Calculated properties

neutral Ar atom interacting with a neutral Ti atom in vacuum, lowest-lying state found, rV(r)/(Z_1Z_2) in atomic units by scalar-relativistic r²SCAN (remark: not checked against measurements; r2SCAN's free Ti atom has a configuration that isn't the lowest in CCSD(T)) -> interatomic screening function at 0.8 Å separation 0.0277, interatomic screening function at 0.9 Å separation 0.0195, interatomic screening function at 1 Å separation 0.0144, interatomic screening function at 1.1 Å separation 0.0111, interatomic screening function at 1.2 Å separation 0.00835, interatomic screening function at 1.3 Å separation 0.00627
step Co(CH₃CH(CH₃)NCHCNCH(CH₃)CH₃)* → Co* + CH₃CH(CH₃)NCHCNCH(CH₃)CH₃* on the (100) face of CoSi, Co/Si-terminated by harmonic transition-state theory on r²SCAN+rVV10//rev-vdW-DF2 (remark: the same calculation in rev-vdW-DF2 missed its lab check on barriers; the energy of spin polarization is rev-vdW-DF2's; may be too high, as its change with spin is borrowed; the slab's lower magnetic state isn't used) -> log10 of the rate constant of the forward reaction in s⁻¹ at 200 °C -1.9, log10 of the rate constant of the forward reaction in s⁻¹ at 300 °C 0.8, log10 of the rate constant of the forward reaction in s⁻¹ at 400 °C 2.7, log10(k_rev/s⁻¹) at 300 °C, per site at unit coverages 6.3
rutile TiO2 with 2 Al for Ti and 1 O vacancy in 16 formula units, lowest arrangement found, (110) film at +1% biaxial strain, space group Cm by PBEsol (remark: not checked against measurements; the rutile cell can't hold a distortion that may lower it; for one orientation of the dopants) -> lowest optical phonon frequency at q = 0 (47-atom cell, no non-analytic correction) 67 cm-1, Gamma-point frequency of the top optical branch (47-atom cell, nonanalytic term omitted) 875 cm-1
amorphous-phase InGaZnO₄, O atom (bonded to 1 In, 1 Ga and 2 Zn; 3.93 Å from the defect) at an O vacancy (charge 0; the missing O was bonded to 1 In and 2 Ga; nearest metals Ga at 1.9 Å, In at 2.2 Å, Ga at 3.0 Å, In at 3.0 Å and Zn at 3.5 Å) by r2SCAN (remark: not checked against measurements; a learned potential made the glass; includes a lasting rearrangement of the glass; with the core hole its sign may differ) -> O 1s binding energy shift in the initial-state approximation, relative to the O mean in the pristine film 0.55 eV, O 1s binding energy shift in the initial-state approximation, relative to the same atom without the defect 0.01 eV
reaction Ru(CH3)Cp(CO)2* + H* → Ru(CH3)(CO)2* + CpH* on Ru(0001) by RPBE//rev-vdW-DF2 (remark: this method puts whole depositions too far uphill) -> reaction energy E_rxn, non-interacting separate adsorbates -0.21 eV
La-doped tetragonal (P42/nmc) ZrO₂ with La on 6.25% of cation sites and compensating vacancies on 1.56% of O sites, ε_xx = ε_yy = -1% referred to the polar phase's (001) plane, this phase's own lowest-energy orientation, one SQS realization, Zr₃₀La₂O₆₃ by r²SCAN+rVV10 (remark: this method missed its lab check) -> mean static dielectric constant at fixed strain 46.3, clamped static out-of-plane κ for a fourfold axis lying in the film plane 61.9, lowest principal low-frequency permittivity at constant strain, electronic plus ionic 20.7, middle eigenvalue of the static dielectric tensor at fixed strain 52.7, largest principal static ε_r at constant strain 65.5
neutral H atom interacting with a neutral Pb atom in vacuum, different orbitals for different spins, lowest state found by scalar-relativistic r²SCAN -> N_α − N_β at R = 0.7 Å 3, N_α − N_β at R = 0.8 Å 3, N_α − N_β at R = 0.9 Å 1, N_α − N_β at R = 1 Å 1, N_α − N_β at R = 1.1 Å 1, N_α − N_β at R = 1.2 Å 1
pristine (0001) face of the α polymorph of Al₂O₃, ordered monolayer of C6H6O (R-OH → RO* + H*, R = phenyl, H* on a surface anion), 5.11 molecules per square nanometre, with 2 in the computational cell by rev-vdW-DF2 (remark: not checked against measurements) -> energy of reaction per attached molecule starting from the unfunctionalised substrate and the gas (negative if downhill) -1.94 eV, reaction energy per unit area relative to the uncoated surface and gas-phase molecules (negative = favorable) -9.9 eV/nm²